{"formula": "CaMn₅Br₁₂ (calcium manganese bromide)", "sg": "C2/m, No. 12", "xc": "r2SCAN+U+rVV10", "mh* (∥ a) [m₀]": 1.8, "hole eff. mass (b direction) [m₀]": 1.8}
{"formula": "NaGa₂PaBr₈ (sodium gallium protactinium bromide)", "sg": "P2/m, No. 10", "xc": "r2SCAN+rVV10", "hole effective mass at 3 degrees from the direction perpendicular to the ab plane [m₀]": 1.2, "hole mass 3° off the a-axis [m₀]": 1.9, "hole eff. mass (b direction) [m₀]": 6.7}
{"formula": "C₁₆H₁₁NO₂", "sg": "P1̄, No. 2", "xc": "r2SCAN+rVV10", "hole mass 3° off the a-axis [m₀]": 1.9, "hole effective mass mh* at 6° from [001] [m₀]": 4.4, "hole effective mass at 2° from the normal to the ac plane [m₀]": 20}
{"formula": "C₉H₄Br₃N", "sg": "P2₁/c, No. 14", "xc": "r2SCAN+rVV10", "hole mass 2° off the a-axis [m₀]": 5.7, "hole effective mass at 2 degrees from the direction perpendicular to the ab plane [m₀]": 18, "hole eff. mass (b direction) [m₀]": 20}